First-principles data

amorphous InGaZnO4, In atom (bonded to 5 O; 2.91 Å from the defect) at interstitial H (charge -1; as a hydroxyl; nearest metals Zn at 2.4 Å, Ga at 2.6 Å, In at 2.6 Å, In at 2.9 Å and Zn at 3.2 Å) by DFT-r2SCAN (remark: such values missed their lab check, which had only other elements; a learned potential made the glass; it may ionize in a larger cell; metals trap two of the electrons, and in HSE06 such forms are almost never as stable as charge +1; includes a lasting rearrangement of the glass) → quadrupole coupling C_Q of ¹¹⁵In 259 MHz, field-gradient asymmetry η 0.44